Computed values

- Hf4BN3 (space group Pm-3m): RPA@r2SCAN ΔE_f -1.55 eV/atom
- Ta4Nb2C3 (space group P3m1): PET-OMAD-S (machine-learned potential) (remark: without LO-TO splitting) ω_max(Γ) 660 cm⁻¹